Computed values

According to DFT-PBEsol, the neutral O self-interstitial (O(i)) in ordered Zr0.25Ti0.75O2 (Pm, monoclinic) (24-atom simulation cell) has a largest shift of a host atom of 1.098 Å. At the DFT-PBE level, a neutral Cu interstitial in fluorite CdF2 (Fm-3m) (24-atom cell) shows a largest shift of a host atom of 0.080 Å. According to DFT-PBEsol, a neutral O interstitial in Zn3SeTe2 (P3m1) (36-atom cell) has a largest shift of a host atom of 0.559 Å. According to DFT-PBE, a neutral O interstitial (O(i)) in CsRbGeF6 (F-43m, cubic) (36-atom simulation cell) has a largest shift of a host atom of 1.037 Å. At the DFT-PBE level, a neutral O interstitial (O(i)) in hP12-WB2 (P63/mmc, hexagonal) (48-atom simulation cell) shows a largest shift of a host atom of 0.340 Å. At the DFT-PBE level, a neutral Li interstitial (Li(i)) in PbSiC2 (R3m, rhombohedral) (28-atom supercell, -1% in-plane biaxial strain, (0001)-oriented in the ordered crystal's frame) shows a largest shift of a host atom of 0.096 Å. According to rev-vdW-DF2, the neutral Pd self-interstitial (Pd(i)) in PdPtTe2 (R3m, rhombohedral) (28-atom simulation cell) has a largest shift of a host atom of 0.141 Å. At the PBE+D3(BJ) level, a neutral F interstitial (F(i)) in trigonal Se (P3221, trigonal) (27-atom simulation cell) shows a largest shift of a host atom of 0.371 Å. At the DFT-PBEsol level, a neutral S interstitial in β-NaS (P63/mmc) (under +1% of biaxial strain in the (0001) plane, 32-atom cell) shows a largest shift of a host atom of 1.325 Å. According to DFT-PBE, a neutral O interstitial in bixbyite In2O3 (Ia-3) (40-atom cell) has a largest shift of a host atom of 0.526 Å. According to DFT-PBE, the neutral O self-interstitial (O(i)) in KBa3Ru2O9 (P63/mmc, hexagonal) (30-atom simulation cell) has a largest shift of a host atom of 1.813 Å. At the DFT-PBEsol level, a neutral H interstitial (H(i)) in RbMnSb (P4/nmm, tetragonal) (24-atom supercell, -1.5% in-plane biaxial strain, (001)-oriented in the ordered crystal's frame) shows a largest shift of a host atom of 0.142 Å. According to DFT-PBE, a neutral O interstitial in In3AlO6 (R3) (40-atom cell) has a largest shift of a host atom of 0.853 Å. According to DFT-PBEsol, the neutral N self-interstitial (N(i)) in ordered Ge0.5Si2.5N4 (R-3m, rhombohedral) (28-atom simulation cell) has a largest shift of a host atom of 0.504 Å. At the DFT-PBEsol level, the neutral Ta self-interstitial (Ta(i)) in TaNbS2F4 (P4/mmm, tetragonal) (32-atom simulation cell) shows a largest shift of a host atom of 0.671 Å. According to DFT-PBEsol, a neutral H interstitial (H(i)) in BaTiO3 (Amm2, orthorhombic) (30-atom simulation cell) has a largest shift of a host atom of 0.215 Å. At the DFT-PBEsol level, the neutral N self-interstitial (N(i)) in GeSi2N4 (P21/m, monoclinic) (28-atom simulation cell) shows a largest shift of a host atom of 0.156 Å. According to DFT-PBEsol, a neutral H interstitial (H(i)) in D022-TiGa3 (I4/mmm, tetragonal) (36-atom simulation cell) has a largest shift of a host atom of 0.103 Å. According to DFT-PBE, a neutral H interstitial (H(i)) in ordered Ge1.5Si1.5N4 (P-6, hexagonal) (28-atom simulation cell) has a largest shift of a host atom of 0.216 Å. At the DFT-PBE level, a neutral Cu interstitial (Cu(i)) in Si2P2O (Cmc21, orthorhombic) (30-atom simulation cell) shows a largest shift of a host atom of 0.227 Å. According to DFT-PBEsol, the neutral Al self-interstitial (Al(i)) in Al3AsSb2 (P3m1, trigonal) (36-atom simulation cell) has a largest shift of a host atom of 0.126 Å. According to PBE+D3(BJ), a neutral vacancy on the Ga sublattice (V(Ga)) in ordered In0.5Ga0.5S (P-6m2, hexagonal) (32-atom simulation cell) (remark: doubtful) has a largest shift of a host atom of 1.017 Å. According to PBE+D3(BJ), a neutral Li interstitial (Li(i)) in ordered TaBr2.5Cl1.5 (Cm, monoclinic) (30-atom simulation cell) has a largest shift of a host atom of 0.061 Å. At the DFT-PBEsol level, the neutral Al self-interstitial (Al(i)) in Zr4Al2CN (P-3m1, trigonal) (32-atom simulation cell) shows a largest shift of a host atom of 1.807 Å.